gaseous Sn(CH2SiMe3)Cl3⁺, doublet, cation of: trichloro(trimethylsilylmethyl)tin by ωB97X-D3(BJ) (remark: the ion is at best metastable) -> largest Cl-Sn-Cl angle 113 degrees